Calculated properties

TiSiC2 (space group P3m1, trigonal), at 9 GPa by PBEsol+DMFT → largest persistent d-electron local moment in the paramagnet 0.000 μ_B, largest equal-time local magnetic moment of any d shell 1.465 μ_B